Simulation summary

| Crystal | Space group | System | Method | Remark | Isotropic hyperfine coupling constant of ¹⁰⁷Ag [MHz] | b(¹⁰⁷Ag) (A∥ = a + 2b) [MHz] |
|---|---|---|---|---|---|---|
| wurtzite gallium(III) nitride | No. 186 | Ag incorporated on the Ga sublattice, charge -1, spin 1/2, about C3v symmetry, nucleus: Ag with 4 N at 2.14 to 2.20 Å, part of the defect, 2.14 Å from the atom with the most spin | r2SCAN on HSE06 geometries | transition-metal guests' couplings missed their lab check; the orbital term is left out, and may be large | 68.9 | -26.0 |